Simulation summary

| Crystal | Space group | System | Functional | Remark | Result | lab value |
|---|---|---|---|---|---|---|
| RhPtNiGa intermetallic | #216 | (110) in-plane biaxial strain of +2.25%, no out-of-plane cell relaxation | DFT (PBEsol) | - | mean NN distance 2.592 Å; smallest first-neighbour distance of rhodium 2.590 Å; distance from rhodium to the furthest atom in its first coordination sphere 2.638 Å | - |
| Ruddlesden-Popper barium orthostannate | #139 | -1% uniaxial deformation along [110] | PET-OMAD-S (machine-learned potential) | - | strain energy 0.751 meV per atom; axial stress under uniaxial loading (tensile positive) -1.493 GPa | - |
| Ti3Co5Al4 intermetallic | #25 | +4.5% (010) biaxial strain | TASK | doubtful | D(E) averaged from about 0.4 eV below to about 0.4 eV above EF 0.517 states/eV per atom; spin polarization near EF -7.25 %; largest local spin magnetic moment μ_spin 1.213 μB | - |
| strontium ruthenium zinc oxide (Sr2RuZnO6) | #87 | - | SevenNet-0 (machine-learned potential) | - | enthalpy of formation -1.86 eV/atom | - |
| Pd3Ag | Cmmm | - | DFT-LDA | - | computed VBM–CBM gap 0.00 eV | - |
| VNbFe4 intermetallic | #216 | - | DFT (PBEsol) | doubtful | enthalpy of formation -0.15 eV/atom | - |
| PbRhO3 | P63/mmc | - | DFT (PBEsol) | - | mean atomic volume 13.1 Å3/atom | - |
| hexagonal yttrium oxide | #164 | -2% uniaxial deformation along [11-20] | HSE06+BSE | - | RI at 589 nm (incl. excitons) 2.162 | unstrained Y2O3 (phase not stated): refractive index = 1.97 (at 589 nm, cation coordination 7, mean if anisotropic) |